[transition-state theory on optB88-vdW//r²SCAN+rVV10] β-Si3N4(0001) with 6.0 Cl and 6.0 NH per nm², reaction Cl* + BuSH → SBu* + HCl (BuSH = butanethiol), 1.50 nm² cell, gas at 10 Pa (remark: r2SCAN+rVV10 missed its lab check on sticking probabilities): Arrhenius activation energy of the surface reaction starting from the adsorbed state at 250 °C = 1.80 eV, common logarithm of the forward reaction rate coefficient (per second, from the adsorbed state) at 250 °C = -6.5, log10(k_−1/s⁻¹) for the reverse step at 250 °C = -3.3, log10 of the probability of reaction per gas-surface collision at 250 °C = -19.3
[transition-state theory on ωB97M-V//r²SCAN+rVV10] non-crystalline SiO2 with 4.1 surface OH groups per square nanometer, reaction O-H* + PCl3 → O-PCl2* + HCl, 1.45 nm² cell, gas at 10 Pa (remark: r2SCAN+rVV10 missed its lab check on sticking probabilities; one patch of a glass that a learned potential made; the slab has a lower form): Arrhenius activation energy of the surface reaction starting from the adsorbed state at 250 °C = 1.60 eV, common logarithm of the forward reaction rate coefficient (per second, from the adsorbed state) at 250 °C = -3.1, log10(k_−1/s⁻¹) for the reverse step at 250 °C = -2.3, log10 of the probability of reaction per gas-surface collision at 250 °C = -13.7
[transition-state theory on optB88-vdW//r²SCAN+rVV10] bare W(110), reaction C4H7O* + H2O → butanal + OH* at a full inhibitor layer of butanal (bound by butanal → C4H7O* + ½ H2; 4.0 per nm²), 1.48 nm² cell, gas at 10 Pa (remark: r2SCAN+rVV10 missed its lab check on layers' densities and losses; a higher saddle may lie on the way): Arrhenius activation energy of the surface reaction starting from the adsorbed state at 250 °C = 1.33 eV, common logarithm of the forward reaction rate coefficient (per second, from the adsorbed state) at 250 °C = 0.3, log10(k_−1/s⁻¹) for the reverse step at 250 °C = 3.3, log10 of the probability of reaction per gas-surface collision at 250 °C = -11.7
[transition-state theory on HSE06-D3(BJ)//r²SCAN+rVV10] non-crystalline Al2O3 with 7.2 surface OH groups per square nanometer, reaction C2H3O2* + H2 → AcOH + H* at a full inhibitor layer of acetic acid (bound by AcOH + OH* → C2H3O2* + H2O; 5.4 per nm²), 1.11 nm² cell, gas at 10 Pa (remark: r2SCAN+rVV10 missed its lab check on layers' densities and losses; one patch of a glass that a learned potential made; the reference surface relaxed to a lower form; the slab has a lower form): Arrhenius activation energy of the surface reaction starting from the adsorbed state at 250 °C = 1.35 eV, common logarithm of the forward reaction rate coefficient (per second, from the adsorbed state) at 250 °C = -2.7, log10(k_−1/s⁻¹) for the reverse step at 250 °C = 12.9, log10 of the probability of reaction per gas-surface collision at 250 °C = -15.8
[transition-state theory on r²SCAN+rVV10] clean Ru(0001), reaction [C2F3O2]* + HfCl4 → Cl* + [C2F3O2]HfCl3* at a full inhibitor layer of CF3COOH (bound by CF3COOH → C2O2F3* + ½ H2; 6.3 per nm²), 1.57 nm² cell, gas at 10 Pa (remark: not checked against measurements; a higher saddle may lie on the way; from a constrained structure, not a true saddle; with estimated vibrations): Arrhenius activation energy of the surface reaction starting from the adsorbed state at 250 °C = 1.65 eV, lg(A/s⁻¹) for the forward reaction of the adsorbed reactant, T = 250 °C = 12.0, common logarithm of the forward reaction rate coefficient (per second, from the adsorbed state) at 250 °C = -3.9, log10(k_−1/s⁻¹) for the reverse step at 250 °C = -7.8, log10 of the probability of reaction per gas-surface collision at 250 °C = -18.1
[transition-state theory on HSE06-D3(BJ)//r²SCAN+rVV10] non-crystalline HfO2 with 6.7 surface OH groups per square nanometer, reaction O-H* + Ru(cymene)(chd) → O-Ru(cymene)(chd·H)* (Ru(cymene)(chd) = (1,3-cyclohexadiene)(p-cymene)ruthenium), 1.19 nm² cell, gas at 10 Pa (remark: r2SCAN+rVV10 missed its lab check on sticking probabilities; a lower path may exist; one patch of a glass that a learned potential made): Arrhenius activation energy of the surface reaction starting from the adsorbed state at 250 °C = 1.23 eV, common logarithm of the forward reaction rate coefficient (per second, from the adsorbed state) at 250 °C = 0.1, log10(k_−1/s⁻¹) for the reverse step at 250 °C = 8.7, log10 of the forward turnover frequency in s⁻¹ at 250 °C, neglecting the reverse reaction = 0.1
[transition-state theory on rev-vdW-DF2//r²SCAN+rVV10] bare TiN(100) slab, reaction RuCp2 → C10H9Ru* + H* (by C-H scission, on the surface's metal atoms; RuCp2 = bis(cyclopentadienyl)ruthenium) at a full inhibitor layer of ethanol (bound by EtOH → C2H5O* + ½ H2; 6.7 per nm²), 1.78 nm² cell, gas at 10 Pa (remark: not checked against measurements; from a constrained structure, not a true saddle; with estimated vibrations): Arrhenius activation energy of the surface reaction starting from the adsorbed state at 250 °C = 3.21 eV, common logarithm of the forward reaction rate coefficient (per second, from the adsorbed state) at 250 °C = -18.1, log10 of the probability of reaction per gas-surface collision at 250 °C = -31.6
[transition-state theory on r²SCAN+rVV10] bare Mo(110), reaction Ru(tmm)(CO)3 → C7H5O3Ru* + H* (by C-H scission; Ru(tmm)(CO)3 = tricarbonyl(trimethylenemethane)ruthenium) at a full inhibitor layer of butanal (bound by butanal → C4H7O* + ½ H2; 5.9 per nm²), 1.54 nm² cell, gas at 10 Pa (remark: not checked against measurements; a higher saddle may lie on the way; an unconfirmed saddle; the inhibitors move aside, over an unknown barrier; with estimated vibrations): Arrhenius activation energy of the surface reaction starting from the adsorbed state at 250 °C = 3.04 eV, lg(A/s⁻¹) for the forward reaction of the adsorbed reactant, T = 250 °C = 10.6, common logarithm of the forward reaction rate coefficient (per second, from the adsorbed state) at 250 °C = -18.7, log10(k_−1/s⁻¹) for the reverse step at 250 °C = 4.2, log10 of the probability of reaction per gas-surface collision at 250 °C = -32.6